Calculated properties

tetragonal Zn2Rh2Y (P4/mbm), (100)-oriented surface, d_slab = 10.8 Å | r2SCAN+D3(BJ)-ATM | surface formation energy: 2.10 J m⁻²
cubic RhIrMnHf (F-43m), (110)-oriented surface, d_slab = 4.4 Å | HSE06 (remark: doubtful: it includes the strain energy of another functional's geometry) | surface formation energy: 2.08 J m⁻²
Co7Ga3 (C2/m), (110) surface, 7.6 Å film | r²SCAN (remark: doubtful) | surface formation energy: 2.25 J m⁻²
monoclinic RuAsSe (P2_1/c), (001)-oriented surface, d_slab = 14.1 Å | LDA (remark: doubtful: it includes the strain energy of another functional's geometry) | surface formation energy: 1.20 J m⁻²
orthorhombic SnAuCa4N2 (Amm2), (010)-oriented surface, d_slab = 3.5 Å | r2SCAN+SOC (remark: doubtful: it includes the strain energy of another functional's geometry) | surface formation energy: 0.89 J m⁻²
wurtzite-derived Mg2SbN3 (Cmc21), (100) surface, 10.3 Å film | HSE12 (remark: doubtful: it includes the strain energy of another functional's geometry) | surface formation energy: 1.36 J m⁻²
tetragonal W2Ti2CN (I-4m2), (100)-oriented surface, d_slab = 4.2 Å | PBEsol | surface formation energy: 2.29 J m⁻²
hexagonal Cu3Co2Zr3 (P-62m), (10-10)-oriented surface, d_slab = 17.0 Å | LDA (remark: doubtful: it includes the strain energy of another functional's geometry) | surface formation energy: 2.46 J m⁻²